With DFT (r2SCAN), we obtain for Sr2PdPtH8 (C2/m) a mean separation ⟨d⟩ between platinum and its 4 closest neighbors of 1.637 Å and a mean separation ⟨d⟩ between palladium and its 4 closest neighbors of 1.631 Å.